Computed values

wurtzite GaN (No. 186), substitutional rhenium impurity at the gallium site (ReGa), charge +3, spin 1/2, about Cs symmetry, nucleus: Re with 4 N at 1.86 to 1.88 Å, part of the defect and with the most spin by PBEsol on HSE06 geometries (remark: transition-metal guests' couplings missed their lab check; the orbital term is left out, and may be large) => anisotropic ¹⁸⁷Re hyperfine constant b (A∥ = a + 2b) -187 MHz
4H-SiC (P63mc), Re on Si's site, 4H polytype, charge 0, spin 1/2, on the hexagonal site of Si, about Cs symmetry, nucleus: Re with 4 C at 2.00 to 2.01 Å, part of the defect and with the most spin by DD-PBE0 on HSE06 geometries (remark: transition-metal guests' couplings missed their lab check; a mean over unlike nuclei or directions; the orbital term is left out, and may be large) => anisotropic ¹⁸⁷Re hyperfine constant b (A∥ = a + 2b) 172 MHz
ZnGaInO4 (No. 10), substitutional rhenium impurity at the gallium site (ReGa), Ga and Zn ordered in rows, charge +1, spin 3/2, about C1 symmetry, nucleus: Re with 5 O at 1.92 to 2.09 Å, part of the defect and with the most spin by DFT-HSE06 (remark: transition-metal guests' couplings missed their lab check; the orbital term is left out, and may be large) => anisotropic ¹⁸⁷Re hyperfine constant b (A∥ = a + 2b) -23.2 MHz